Crystal  Theory  E − E_start [eV]
Si: silicon with 2 B, 1 F and 1 H added, and 1 Si removed, in charge state −1, structure fab724  Ours   (PBEsol)  -0.19
SiO2: α-quartz with 3 C and 1 H added, and 3 Si removed, in charge state +1, structure 82fa89  Ours   (PBEsol)  -10.52
HfO2: polar orthorhombic HfO2 with 2 La and 2 H added, and 2 Hf and 1 O removed, in charge state −2, structure 2e0e94  Ours   (PBEsol)  -4.12
Ge: germanium with 3 O added, structure 901823  r²SCAN  -4.87